Simulation summary

Hg5S2Se3 (I-4m2) | PBE | volume 29 Å³/atom
CoMn2NiSb2 (R3m), +0.8% (11-20) biaxial strain | PBE | volume 17 Å³/atom
Ba2TiOF6 (Cc), -1.5% uniaxial strain along [010] | PBEsol | longest distance from Ti to its first shell of neighbours 2.050 Å | mean transverse strain 0.530 %
TiMoSi4 (Amm2), +1.6% uniaxial strain along [100] | PBE | density of states within about 0.2 eV of the Fermi level 0.611 states/eV per atom | energy relative to the unstrained cell 2.207 meV/atom | uniaxial stress, positive in tension 2.425 GPa
AsI3 (arsenous iodide) (R-3) | rev-vdW-DF2 | hole mass (harmonic mean over directions) 0.952 m_e
NaFeO2 (sodium ferrite) (C2/m), +2.4% (100) biaxial strain | SevenNet-l3i5 (machine-learned potential) | energy relative to the unstrained cell 7.617 meV/atom | mean in-plane stress, positive in tension 4.437 GPa
O5SnW (Pm) | PBE | volume 14 Å³/atom
OsSSb (P21/c), +4.5% uniaxial strain parallel to [100] | HSE06@PBE | theoretical band gap 1.7 eV; vs observed: unstrained OsSSb (P21/c): band gap = 1.2 eV (thermal gap, from data above 700 K, resistivity vs temperature)
GaN3ScY (P3m1), -3% (0001) biaxial strain | PET-OMAD-S (machine-learned potential) | volume 11 Å³/atom
ScAlO3 (scandium orthoaluminate) (R3), R3-type order, 71% pairs of dissimilar atoms | PBEsol | energy of formation -3.3 eV/atom
Fe3Lu2Ru3Si4 (P2/m) | r2SCAN+rVV10 | net moment 0.5 μB/atom
SiSn (R-3m), -1% biaxial strain in the (11-20) plane | PBE | theoretical band gap 0.3 eV